According to strained cells' stresses (r²SCAN), TeSe2 (P2/c) (temperature: 300, bands: hse06, carriers: holes, doping: 19) has a P-wave modulus M as provided to AMSET of 19 GPa.
At the DFT (r2SCAN) level, CdMn3SeS3 (P3m1) shows a density ρ of 4.05 g/cm³, an energy above the convex hull of competing phases of 35 meV per atom and an E$_{coh}$ per atom of 3.76 eV per atom.
According to DFT (r2SCAN), monoclinic GaMgSiAs$_3$ (Cc) has an e-ph coupling parameter for 0.1 doped holes per atom using the r²SCAN functional of 0.45, a r2SCAN ω$_{ln}$ for hole doping of 0.1 per atom of 12.7 meV, a r2SCAN-based critical temperature for superconductivity in anisotropic theory under p-type doping of 0.1 holes per atom of 1.0 K and a r2SCAN-calculated critical temperature for superconductivity at a hole doping level of 0.1 per atom of 0.9 K.
At the DFT (r2SCAN) level, V2WC3 (P63/mmc) shows a bulk modulus of 342 GPa.
At the the bands' velocities (r²SCAN, with PBEsol's spin-orbit correction) level, orthorhombic Al$_4$OsMo$_2$B$_2$ (Cmmm) (spin-orbit: if heavy) shows a ħω_p (r2SCAN, incl. any SOC correction) of 2.41 eV.
According to r²SCAN+rVV10 with independent particles and HSE06's gap, where absorption reaches 1 per μm, rhombohedral InS (R3m) has an optical absorption edge taken at α = 1 μm⁻¹ of 1.74 eV.
According to DFT (r2SCAN), cubic Ni$_4$MgDyH$_6$ (F-43m) (remark: 4f levels left out) has a calculated band gap E$_g$ of 0.0 eV.
According to hybrid DFT (HSE06), triclinic Sc$_2$(CHN$_2$)(CH$_2$O$_2$N)(OH)$_2$F$_2$ (P1) has a calculated band gap E$_g$ of 5.0 eV.